| compound | functional | remark | hopping diffusion barrier in the easiest direction [eV] |
|---|---|---|---|
| a single Al adatom on Ir(111) under 1.5% of biaxial compression | DFT-PBEsol | not checked against measurements | 0.206 |
| single Mn atom adsorbed on monolayer hexagonal BN | HSE06//r²SCAN+rVV10 | the same calculation in r2SCAN+rVV10 missed its lab check on barriers | 0.013 |